Calculated properties

gas-phase reaction MoCp2 + B(OH)(OSiH3)2 → MoH(OB(OSiH3)2)Cp2, second reactant: a molecular model of boron's hydroxyl; surface modeled: silica by transition-state theory with Eckart tunneling on ωB97M-V//ωB97X-D3(BJ) (remark: not checked against measurements; needs a change of spin, so may be far slower; another path, which needs no crossing of spins, may set the rate) → common logarithm of the limiting high-pressure reaction probability per collision via the singlet route at 100 °C -12.9, common logarithm of the limiting high-pressure reaction probability per collision via the singlet route at 200 °C -11.7, common logarithm of the limiting high-pressure reaction probability per collision via the singlet route at 300 °C -10.9, common logarithm of the limiting high-pressure reaction probability per collision via the singlet route at 400 °C -10.3
non-crystalline Si3N4 with 4.3 F and 4.3 NH terminations per nm², N atom (bonded to 3 H, and to Si of the surface; donating an H bond to N) of intact adsorbed NH3, at a coverage of 0.86/nm² by r²SCAN ΔSCF on r²SCAN+rVV10 geometries (remark: not checked against measurements; one small patch, and a learned potential made the glass; the surface is metastable, as it has a lower form) → N 1s binding energy shift relative to N bonded to 3 H in gas-phase NH3 0.71 eV, initial-state contribution to the nitrogen 1s chemical shift from nitrogen with 3 bonded hydrogen neighbours in NH3 vapour 2.68 eV, final-state component ΔE_final of the N 1s shift from N bonded to 3 H in NH3 gas -1.97 eV